{"formula": "a-InGaZnO4", "case": "Ga atom (bonded to 4 O; 3.89 Å from the defect) at an O vacancy holding one H (charge -1; as H on metal; the missing O was bonded to 2 Ga and 1 Zn; nearest metals In at 2.0 Å, In at 2.1 Å, In at 2.4 Å, Ga at 2.8 Å and Ga at 3.5 Å)", "xc": "HSE06 on r2SCAN geometries", "remark": "such values missed their lab check; a learned potential made the glass; it may ionize in a larger cell; metals trap two of the electrons, and in HSE06 such forms are almost never as stable as charge +1", "⁷¹Ga QCC (C_Q) [MHz]": -27.0}